PET-MAD-S 1.6 (machine-learned potential) predicts that Mg₂YLu₃ (C2) has a cell volume per atom of 27.4 Å3/atom.
DFT (r2SCAN) predicts that a gold-on-nickel substitution (Au_Ni) in PtNiCuAl₃ (R3m) (sublattice concentration 1/4) has a length of lattice vector a of 4.054 Å, a c-axis lattice parameter of 20.40 Å, a mean distance between the dopant and its 10 nearest neighbours of 2.789 Å and a per-atom volume change ΔV/V0 of 2.240 %.